Computed values

compound; space group; system; theory; remark; result; experimental value
MgSiO3; C2/m; -; SCAN; doubtful: it includes the strain energy of another functional's geometry; E_form -2.91 eV/atom; MgSiO3 (enstatite, Pbca): formation enthalpy -1545 kJ/mol (298 K)
delta-TiH2; -; (111) face, 12.8 Å film; DFT (PBE); -; DOS near EF (about ±0.2 eV) 0.720 states/eV per atom; -
ordered InBr0.5I0.5; Amm2; (010) face, 11.6 Å film; DFT (PBE); doubtful: it includes the strain energy of another functional's geometry; surface energy 0.10 J m-2; -
fcc Al; -; (111) face, 13.8 Å film; PET-OMAD-S (machine-learned potential); -; surface energy 0.95 J m-2; Al (Fm-3m): mean surface energy 1.14 J/m² (in ultra high vacuum or helium)
VCl3; R-3; two-dimensional structure, 1 layer; r²SCAN+rVV10; -; magnetic moment per atom 0.50 Bohr magnetons per atom; -
Ta3Ge2Si4; C222; (001) surface, 20.0 Å film; DFT (PBE); -; work function 4.27 eV; -
Mg3ZnSe3S; Cm; -; DFT (r2SCAN); -; mean atomic volume 24.4 A^3/atom; -
In5AlAs4P2; Pmm2; Sn substituting for In (site 2 of 3), 1 in 10; DFT (r2SCAN); -; "calculated maximum gap around the Fermi energy 0.348 eV; calculated gap between the highest occupied and lowest unoccupied levels 0.000 eV"; -